4H-SiC (P63mc), Os on Si's site, 4H polytype, charge +2, spin 1, on the quasi-cubic site of Si, about C3v symmetry, nucleus: Si with 4 C at 1.86 to 1.94 Å, 3.11 Å from the atom with the most spin, mean of 3 alike; PBEsol on HSE06 geometries; Voronoi spin population of the atom: 0.028 electrons
silicon, N_Si–Se_Si, charge 0, spin 1/2, about C3v symmetry, nucleus: Si with 1 N at 1.83 Å and 3 Si at 2.36 to 2.43 Å, 4.62 Å from the atom with the most spin, mean of 3 alike; r2SCAN on HSE06 geometries (remark: the cell is far too small for this state; sensitive to the k-mesh); Voronoi spin population of the atom: 0.021 electrons
polar orthorhombic hafnia (Pca21, #29), Sc_Hf, charge 0, spin 1/2, about C1 symmetry, nucleus: Hf with 7 O at 2.03 to 2.25 Å, 2.25 Å from the atom with the most spin; HSE (remark: a lower, rearranged state exists; the electron may be partly the host's own); Voronoi spin population of the atom: -0.011 electrons; p contribution to the site's PAW-sphere spin magnetisation: -0.001 electrons; N_d↑ − N_d↓ in the atom's PAW sphere: -0.011 electrons
tetragonal hafnium orthosilicate (I41/amd, #141), La_Hf–Ti_Hf, charge +1, spin 1, about C1 symmetry, nucleus: Ti with 7 O at 1.91 to 2.10 Å, part of the defect, 3.03 Å from the atom with the most spin; r2SCAN on HSE06 geometries; Voronoi spin population of the atom: -0.005 electrons
A-lanthana, Hf_La–V_O, charge 0, spin 1/2, on the O site with 4 La at a mean 2.39 Å, about Cs symmetry, nucleus: La with 7 O at 2.37 to 2.78 Å, 3.86 Å from the atom with the most spin; HSE (remark: this charge is never the stable one); Voronoi spin population of the atom: 0.040 electrons; p contribution to the site's PAW-sphere spin magnetisation: 0.001 electrons; N_d↑ − N_d↓ in the atom's PAW sphere: 0.017 electrons; f-projected spin magnetization within the atom's PAW sphere: 0.006 electrons
HZO (Pc, #7), C_O–F_O, polar orthorhombic phase, Hf and Zr in alternate (001) planes, charge -2, spin 1/2, on the O site with 1 Hf and 2 Zr at a mean 2.11 Å and the O site with 2 Hf and 2 Zr at a mean 2.19 Å, about C1 symmetry, nucleus: Hf with 7 O at 2.03 to 2.26 Å, 3.38 Å from the atom with the most spin; PBEsol on HSE06 geometries; Voronoi spin population of the atom: 0.025 electrons
monoclinic ZrO2 (P21/c), Ga on Zr's site next to Ge on Zr's site, charge 0, spin 1/2, about C1 symmetry, nucleus: Zr with 7 O at 2.02 to 2.37 Å, 2.37 Å from the atom with the most spin; HSE (remark: a lower, rearranged state exists); Voronoi spin population of the atom: 0.002 electrons; p contribution to the site's PAW-sphere spin magnetisation: 0.001 electrons; N_d↑ − N_d↓ in the atom's PAW sphere: -0.001 electrons
gallium(III) arsenide, Zn_Ga–V_As, charge +1, spin 1/2, about Cs symmetry, nucleus: Ga with 3 As at 2.40 to 2.41 Å, 4.24 Å from the atom with the most spin, mean of 2 alike; r2SCAN on HSE06 geometries (remark: this charge is never the stable one); Voronoi spin population of the atom: 0.094 electrons
aluminum nitride, Hf_Al–V_Al, charge -1, spin 1/2, about C1 symmetry, nucleus: Al with 4 N at 1.87 to 1.89 Å, 1.87 Å from the atom with the most spin; HSE; Voronoi spin population of the atom: 0.002 electrons; integrated s spin density inside the atomic PAW sphere: -0.003 electrons; p contribution to the site's PAW-sphere spin magnetisation: -0.005 electrons; N_d↑ − N_d↓ in the atom's PAW sphere: 0.005 electrons
rutile SnO2 (P42/mnm), Y on Sn's site, charge 0, spin 1/2, about Cs symmetry, nucleus: Y with 6 O at 2.13 to 2.38 Å, part of the defect, 2.38 Å from the atom with the most spin; DD-PBE0 on HSE06 geometries; Voronoi spin population of the atom: -0.005 electrons
indium(III) phosphide, S_P–V_In, charge 0, spin 1, about Cs symmetry, nucleus: P with 3 In at 2.52 to 2.53 Å, 3.99 Å from the atom with the most spin; r2SCAN on HSE06 geometries (remark: the ground state is unsure); Voronoi spin population of the atom: 0.086 electrons
gallium(III) nitride, Ag_i, charge +2, spin 1/2, about Cs symmetry, nucleus: Ag with 5 N at 2.07 to 2.45 Å and 5 Ga at 2.35 to 2.57 Å, part of the defect, 2.07 Å from the atom with the most spin; PBEsol on HSE06 geometries; Voronoi spin population of the atom: 0.116 electrons
cubic yttria (Ia-3, #206), Ca_Y–F_O, charge -1, spin 1/2, on the Y site with 6 O at a mean 2.28 Å, about C1 symmetry, nucleus: F with 1 Ca at 2.30 Å and 3 Y at 2.34 to 2.42 Å, part of the defect, 2.34 Å from the atom with the most spin; PBEsol on HSE06 geometries; Voronoi spin population of the atom: 0.082 electrons
monoclinic gallium(III) oxide, In_Ga–Zn_Ga, charge 0, spin 1/2, on the Ga site with 4 O at a mean 1.84 Å and the Ga site with 6 O at a mean 2.00 Å, about Cs symmetry, nucleus: Ga with 6 O at 1.88 to 2.10 Å, 4.35 Å from the atom with the most spin, mean of 2 alike; HSE; Voronoi spin population of the atom: 0.000 electrons